Simulation summary

At the r²SCAN level, InAl2PBi2 (space group P3m1) shows a ρ_calc of 5.726 g cm⁻³, a ⟨d_NN⟩ of 2.643 angstrom, a length of lattice vector a of 4.361 angstrom, a c-axis length of 10.88 angstrom and a mean Bi-site bond distance (CN = 4) of 2.753 angstrom.
According to r²SCAN, Lu2Si2Se7 (space group C2/m) has a ρ_calc of 5.257 g cm⁻³, a ⟨d_NN⟩ of 2.354 angstrom, a length of lattice vector a of 9.043 angstrom, a b lattice parameter of 11.17 angstrom, a c-axis length of 6.141 angstrom and a conventional unit-cell parameter β of 102.4 deg.
At the r²SCAN level, In4PSb3 (space group P3m1) shows a ρ_calc of 5.421 g cm⁻³, a ⟨d_NN⟩ of 2.730 angstrom, a length of lattice vector a of 4.511 angstrom, a c-axis length of 14.87 angstrom and a mean P-site bond distance (CN = 4) of 2.668 angstrom.
At the HSE level, La2GaFeO6 (space group R-3) (remark: not the ground state) shows a ρ_calc of 6.951 g cm⁻³, a ⟨d_NN⟩ of 2.064 angstrom, a length of lattice vector a of 5.559 angstrom, a c-axis length of 13.37 angstrom and a mean Fe-site bond distance (CN = 6) of 2.004 angstrom.
At the r2SCAN+D3(BJ) level, HfTi2S5Se (space group P3m1) shows a ρ_calc of 4.582 g cm⁻³, a ⟨d_NN⟩ of 2.473 angstrom, a length of lattice vector a of 3.507 angstrom, a c-axis length of 17.47 angstrom and a mean Ti-site bond distance (CN = 6) of 2.466 angstrom.
At the HSE level, LaSb2O4Br (space group P4/mmm) shows a ρ_calc of 6.328 g cm⁻³, a ⟨d_NN⟩ of 2.370 angstrom, a length of lattice vector a of 3.864 angstrom, a c-axis length of 9.252 angstrom and a mean Sb-site bond distance (CN = 4) of 2.175 angstrom.
At the r²SCAN level, In2O3 (space group Pnma) shows a ρ_calc of 7.777 g cm⁻³, a ⟨d_NN⟩ of 2.132 angstrom, a length of lattice vector a of 5.732 angstrom, a b lattice parameter of 3.162 angstrom, a c-axis length of 13.08 angstrom and a mean bond length at the In site for 7-fold coordination of 2.292 angstrom. Measurements on In2O3 (cubic bixbyite, Ia-3) find a density of 7.1 g/cm³.
At the HSE06+D3 level, AsSI (space group P3m1) shows a ρ_calc of 4.803 g cm⁻³, a ⟨d_NN⟩ of 2.645 angstrom, a length of lattice vector a of 3.778 angstrom, a c-axis length of 6.542 angstrom and a mean As-site bond distance (CN = 3) of 2.498 angstrom.